Computed values

Crystal & System & Theory & Remark & Stable charge with the Fermi level at the VBM of 4H-SiC [e] & Stable charge with the Fermi level at the CBM of 4H-SiC [e] \\
\hline
B on Si's site near the interface of nitrided SiO2 on the polar faces of 4H-SiC & 3.7 Å into 4H-SiC from interface 1, Si face (0001) of 4H-SiC against nitrided SiO$_{2}$ & r2SCAN & one site in one model; shallow levels aren't counted & 0.00 & -1 \\